Computed values

When Sn₂MgO₅ (space group Cmcm) is calculated with HSE06+D3, the computed Eg is 3.81 eV. When NiSO₄ (nickel sulfate) (space group Cmcm) is calculated with r²SCAN+U, the phonon mean free path at 50% cumulative lattice thermal conductivity at 300 K (BTE, r2SCAN+U) is 26.9 nm, the relative weight of four-phonon processes in the scattering of heat-conducting phonons at 300 K (r2SCAN+U Boltzmann transport) is 7.4 % and the enhancement of lattice thermal conductivity by isotopic purification at 300 K (r2SCAN+U) is 1.82 %. We ran r²SCAN on Nb2Se (space group C2/m) and found that its formation energy from the elements is -0.62 eV atom⁻¹. We ran r²SCAN on Zr₂CO (space group C2/c) and found that its modulus of rigidity (G) is 124 GPa and its Young's modulus E is 312 GPa. When In₂CdCu₂Se₅ (space group Cm) is calculated with HSE, the computed direct gap Eg^dir is 0.61 eV, the computed energy gap including spin-orbit interaction is 0.58 eV, the D_calc is 5.59 g/cm^3 and the energy relative to competing phases is 12 meV per atom. When GaHo₄S₃ (space group Pm-3m) is calculated with r²SCAN, the bulk elastic modulus is 91 GPa. When Sc₅O₇ (space group C2/m) is calculated with r²SCAN, the cell volume per atom is 12.3 Å^3/atom. We ran r²SCAN+rVV10 on NbCu₂KSe₄ (space group Ama2) and found that its modulus of rigidity (G) is 12 GPa and its Young's modulus E is 32 GPa. When MoTaN (space group P4/nmm) is calculated with r²SCAN, the degree of current spin polarization (negative when minority-spin dominated) is 0.00 %, the minimum plasma frequency over all directions is 2.05 eV, the maximum directional plasma frequency ωp,max is 6.62 eV, the ρλ is 13.2 10⁻¹⁶ Ω m², the best-axis resistivity scaling figure of merit ρ0 × λ is 9.3 10⁻¹⁶ Ω m² and the ρ × λ (worst-case axis) is 80.8 10⁻¹⁶ Ω m². When Ir₅Fe (space group Cmmm) is calculated with r²SCAN, the largest local moment is 3.23 μ_B, the saturation magnetisation μ_0M_s is 0.00 T, the absolute DOS spin polarization at EF is 0.00 % and the energy of the lowest non-ferromagnetic order relative to the ferromagnetic state is -33 meV per magnetic atom. We ran GGA-PBEsol on AlHf₂C MAX phase (space group P6₃/mmc) and found that its modulus of rigidity (G) is 111 GPa and its Young's modulus E is 264 GPa. When MgBr₂ (magnesium bromide) (space group Ibam) is calculated with HSE06+D3, the cell volume per atom is 30.5 Å^3/atom. When CuSrP (space group P6₃/mmc) is calculated with r²SCAN, the magnetic moment per atom is 0.00 μB/atom. When LiMnSnO4 (space group Imma) is calculated with r²SCAN+U, the cell volume per atom is 11.6 Å^3/atom. When AlB2-type zirconium diboride(11-22) is calculated with r²SCAN, the work function φ is 3.73 eV. When ZrB2 (P6/mmm) is measured, the work function is 3.69 eV (extrapolated to 0 K from linear high-temperature dependence). When ZnKSb (space group P6₃/mmc) is calculated with HSE, the computed Eg is 1.33 eV. When Li₆Si₂O₇ (lithium pyrosilicate) (space group P-42₁m) is calculated with r²SCAN, the D_calc is 2.44 g/cm^3, the energy relative to competing phases is 16 meV per atom and the cohesive energy (E_coh) is 5.19 eV atom⁻¹. We ran r²SCAN+rVV10 on three-layer Aurivillius Ti₃Bi₂La₂O₁₂ and found that its magnetic moment per atom is 0.00 μB/atom. We ran r²SCAN+rVV10 on BiAgPd₃ (space group P2₁/m) and found that its cell volume per atom is 17.0 Å^3/atom. We ran r²SCAN+rVV10 on Co₂SbTe₂ (space group P6₃/mmc) and found that its D_calc is 8.13 g/cm^3, its energy relative to competing phases is 69 meV per atom, its cohesive energy (E_coh) is 3.67 eV atom⁻¹ and its Fermi-level density of states is 0.50 per eV per atom. We ran r²SCAN's bands fitted to HSE06's (with spin-orbit coupling) on SnZrSe₄ (space group Imm2) and found that its HSE06 band gap of the underlying bands, including spin–orbit coupling is 1.09 eV. We ran r²SCAN+rVV10 on Pb₂Pd₃S₂ (space group I2₁3) and found that its degree of current spin polarization (negative when minority-spin dominated) is 0.00 %, its RMS Fermi velocity vF,rms is 2.58 10⁵ m/s, its minimum plasma frequency over all directions is 1.85 eV, its ρλ is 41.3 10⁻¹⁶ Ω m², its best-axis resistivity scaling figure of merit ρ0 × λ is 41.3 10⁻¹⁶ Ω m² and its ρ × λ (worst-case axis) is 41.3 10⁻¹⁶ Ω m². We ran r²SCAN on AuCaP(10-12) (space group P6₃/mmc) and found that its work function φ is 3.35 eV. When SnGa₃Y₄ (space group Imm2) is calculated with r²SCAN (remark: the magnetic order is undecided), the largest local moment is 0.08 μ_B, the saturation magnetisation μ_0M_s is 0.01 T, the absolute DOS spin polarization at EF is 1 % and the energy of the lowest non-ferromagnetic order relative to the ferromagnetic state is 7 meV per magnetic atom.